[DFT (r2SCAN)] NbZrCa2N4 [P2/m]: bare plasma frequency ω_pl = 4.10 eV, Fermi velocity v_F (rms) = 6.01 ×10⁵ m/s, figure of merit ρ_0λ = 18.2 ×10⁻¹⁶ Ω m², minimum plasma energy ħω_p = 3.72 eV, plasma frequency along the direction where it is highest = 4.50 eV, ρ_0λ along the best axis = 15.5 ×10⁻¹⁶ Ω m²
[DFT (r2SCAN)] Fe22TiB6 [Fm-3m]: volume magnetization μ_0M = 2.00 T, spin polarisation P(E_F) = -59 %
[DFT (r2SCAN)] Ir2YSi4 [Pnma]: total DOS at the Fermi energy calculated with SOC = 0.18 per eV per atom, spin-orbit-corrected cohesive energy E_coh = 5.88 eV/atom
[DFT (r2SCAN)] Sm2SiO4Se [Pbcm]: Pugh ratio (K/G) = 1.83, longitudinal sound velocity v_L = 5.50 km/s, shear wave velocity = 3.09 km/s, mean acoustic wave velocity = 3.44 km/s, Debye temperature θ_D = 416 K, κ_L,min = 1.1 W/mK